DFT results

We ran HSE06-D3(BJ)//r2SCAN+rVV10 on the reaction Al(OCH3)* + F* + CH3OH(g) → Al(OCH3)2* + HF(g) at a top Al atom (originally bonded to 3 O and 3 F) on fluorinated α-Al2O3(0001), with 15.3 F per nm² (1.37 nm² cell) (remark: not checked against measurements; a state may be metastable) and found that its reaction energy of the ligand's uptake is 0.23 eV.
When the reaction Hf(CH3)2* + Cl* + CH4(g) → Hf(CH3)3* + HCl(g) at a top Hf atom (originally bonded to 4 O and 3 Cl) on Cl-terminated (-111) surface of monoclinic HfO2 with 9.2 Cl atoms per nm² (1.31 nm² surface cell) is calculated with RPBE//r2SCAN+rVV10 (remark: not checked against measurements; includes the strain of a crowded layer; may include a rearrangement of the surface), the reaction energy of the ligand's uptake is 2.35 eV.
We ran ωB97M-V//r2SCAN+rVV10 on the reaction ZrCl3* + F* + SiCl4(g) → ZrCl4* + SiFCl3(g) at the added Zr atom (originally bonded to 6 F) on β-ZrF4(100) with one added ZrF4 unit (1.54 nm² surface cell) (remark: not checked against measurements; a state may be metastable) and found that its reaction energy of the ligand's uptake is 0.05 eV.
We ran HSE06-D3(BJ)//r2SCAN+rVV10 on the reaction Hf(hfac)* + F* + Hhfac(g) → Hf(hfac)2* + HF(g) at a top Hf atom (originally bonded to already come out onto the surface, 6.3 Å from its site, and has 6 F) on fluorinated m-HfO2(-111), F areal density 18.3 × 10¹⁴ cm⁻² (on a reconstructed surface, cell area 1.31 nm²) (remark: not checked against measurements; crowded by its periodic images; the surface has many rebuilt forms, and lower ones may exist; the surface is metastable, as it has a lower form) and found that its reaction energy of the ligand's uptake is -0.94 eV.
When the reaction Al(NMe2)* + F* + HNMe2(g) → Al(NMe2)2* + HF(g) at the added Al atom (originally bonded to 5 F) on α-AlF3(01-12) plus one AlF3 unit (1.92 nm² surface cell) is calculated with ωB97M-V//r2SCAN+rVV10 (remark: not checked against measurements), the reaction energy of the ligand's uptake is 0.75 eV.
When the reaction Hf* + F* + Hacac(g) → Hf(acac)* + HF(g) at a top Hf atom (originally bonded to 6 F) on HfF4(100) (1.52 nm² cell) is calculated with RPBE//r2SCAN+rVV10 (remark: not checked against measurements), the reaction energy of the ligand's uptake is -0.09 eV.
We ran rev-vdW-DF2//r2SCAN+rVV10 on the reaction Sr* + F* + H(Me2amd)(g) → Sr(Me2amd)* + HF(g) (Me2amd = N,N'-dimethylacetamidinate) at a top Sr atom (originally bonded to 7 F) on SrF2(111) (1.29 nm² cell) (remark: not checked against measurements) and found that its reaction energy of the ligand's uptake is 1.43 eV.
When the reaction Mg(acac)* + Hacac(g) → Mg(acac)2* + H* (on O) at a top Mg atom (originally bonded to 5 O) on (100)-oriented MgO with a clean surface (1.41 nm² surface cell) is calculated with r2SCAN+rVV10 (remark: not checked against measurements; a state may be metastable; crowded by its periodic images), the reaction energy of the ligand's uptake is -1.33 eV.
When the reaction Ga* + F* + CH4(g) → Ga(CH3)* + HF(g) at a top Ga atom (originally bonded to 5 F) on GaF3(01-12) at its fivefold site (2.01 nm² cell) is calculated with HSE06-D3(BJ)//r2SCAN+rVV10 (remark: not checked against measurements; a state may be metastable), the reaction energy of the ligand's uptake is 1.54 eV.
When the reaction In* + TMEDA(g) → In(TMEDA)* (TMEDA = tetramethylethylenediamine) at a top In atom (originally bonded to 6 F) on InF3(01-12) (1.17 nm² cell) is calculated with HSE06-D3(BJ)//r2SCAN+rVV10 (remark: not checked against measurements), the reaction energy of the ligand's uptake is -2.12 eV.
We ran rev-vdW-DF2//r2SCAN+rVV10 on the reaction HfCl2* + F* + HCl(g) → HfCl3* + HF(g) at a top Hf atom (originally bonded to 6 F) on HfOF2 in amorphous form (1.39 nm² surface cell) (remark: not checked against measurements; one site of one small amorphous model) and found that its reaction energy of the ligand's uptake is 0.32 eV.
We ran rev-vdW-DF2//r2SCAN+rVV10 on the reaction Ni* + Cl* + CH4(g) → Ni(CH3)* + HCl(g) at a top Ni atom (originally bonded to 5 Cl) on NiCl2 surface with (10-14) orientation (1.44 nm² surface cell) (remark: not checked against measurements; another spin state is close in energy; its electronic state is in doubt) and found that its reaction energy of the ligand's uptake is 2.16 eV.
We ran ωB97M-V//r2SCAN+rVV10 on the reaction YCl2* + F* + HCl(g) → YCl3* + HF(g) at a top Y atom (originally bonded to 3 O and 3 F) on fluorinated (111) surface of cubic bixbyite Y2O3, 3.1 F atoms/nm² (1.94 nm² surface cell) (remark: not checked against measurements; a state may be metastable) and found that its reaction energy of the ligand's uptake is 0.09 eV.
When the reaction La* + Hhfac(g) → La(hfac)* + H* (on O) at a top La atom (originally bonded to 6 O) on bare hexagonal La2O3(0001) (1.20 nm² cell) is calculated with RPBE//r2SCAN+rVV10 (remark: not checked against measurements), the reaction energy of the ligand's uptake is -0.55 eV.
When the reaction Zr* + F* + C2H6(g) → Zr(C2H5)* + HF(g) at a top Zr atom (originally bonded to 6 F) on β-ZrF4 (-111) surface (1.80 nm² surface cell) is calculated with HSE06-D3(BJ)//r2SCAN+rVV10 (remark: not checked against measurements), the reaction energy of the ligand's uptake is 2.27 eV.
We ran RPBE//r2SCAN+rVV10 on the reaction Mg(NMe2)* + F* + HNMe2(g) → Mg(NMe2)2* + HF(g) at a top Mg atom (originally bonded to 5 F) on MgF2 surface with (110) orientation (1.58 nm² surface cell) (remark: not checked against measurements; a state may be metastable) and found that its reaction energy of the ligand's uptake is 2.98 eV.
We ran HSE06-D3(BJ)//r2SCAN+rVV10 on the reaction LaCl* + F* + HCl(g) → LaCl2* + HF(g) at a top La atom (originally bonded to 9 F) on LaF3 surface with (0001) orientation (1.33 nm² surface cell) (remark: not checked against measurements) and found that its reaction energy of the ligand's uptake is -0.28 eV.
When the reaction Zn(HCOO)* + F* + HCOOH(g) → Zn(HCOO)2* + HF(g) at a top Zn atom (originally bonded to 5 F) on ZnF2 surface with (110) orientation (1.65 nm² surface cell) is calculated with r2SCAN+rVV10 (remark: not checked against measurements; a state may be metastable), the reaction energy of the ligand's uptake is -0.17 eV.
We ran ωB97M-V//r2SCAN+rVV10 on the reaction Zn(py)* + pyridine(g) → Zn(py)2* (py = pyridine) at a top Zn atom (originally bonded to 4 F and 1 O) on fluorinated wurtzite ZnO(10-10), with 11.9 F per nm² (1.34 nm² cell) (remark: not checked against measurements; a state may be metastable; the surface is metastable, as it has a lower form) and found that its reaction energy of the ligand's uptake is -1.56 eV.
When the reaction Mg* + Cl* + C2H6(g) → Mg(C2H5)* + HCl(g) at a top Mg atom (originally bonded to 5 Cl) on MgCl2(10-14) (1.56 nm² cell) is calculated with rev-vdW-DF2//r2SCAN+rVV10 (remark: not checked against measurements), the reaction energy of the ligand's uptake is 2.78 eV.
We ran r2SCAN+rVV10 on the reaction Sn(acac)3* + F* + Sn(acac)2(g) → Sn(acac)4* + SnF(acac)(g) at a top Sn atom (originally bonded to 5 O and 1 F) on rutile-structured SnO2(110) after surface fluorination to 9.3 F/nm² (1.29 nm² surface cell) (remark: not checked against measurements; a state may be metastable; crowded by its periodic images; sensitive to the slab's thickness) and found that its reaction energy of the ligand's uptake is 1.16 eV.
When the reaction InCl2* + F* + SiCl4(g) → InCl3* + SiFCl3(g) at a top In atom (originally bonded to 3 O and 3 F) on fluorinated (111) surface of cubic bixbyite In2O3, 3.4 F atoms/nm² (1.78 nm² surface cell) is calculated with ωB97M-V//r2SCAN+rVV10 (remark: not checked against measurements; a state may be metastable), the reaction energy of the ligand's uptake is -0.85 eV.
We ran r2SCAN+rVV10 on the reaction RhCl2(PMe3)* + PMe3(g) → RhCl2(PMe3)2* at the added Rh atom (originally bonded to 3 Rh) on Rh(111) slab with an adatom (1.55 nm² surface cell) (remark: not checked against measurements; a state may be metastable; its electronic state is in doubt; r2SCAN+rVV10's magnetism here may be an artefact) and found that its reaction energy of the ligand's uptake is -1.86 eV.
We ran HSE06-D3(BJ)//r2SCAN+rVV10 on the reaction Ga* + Htfac(g) → Ga(tfac)* + H* (on O) (tfac = trifluoroacetylacetonate) at a top Ga atom (originally bonded to 3 O) on bare β-Ga2O3(010) (1.37 nm² cell) (remark: not checked against measurements; the surface is metastable, as it has a lower form) and found that its reaction energy of the ligand's uptake is -3.20 eV.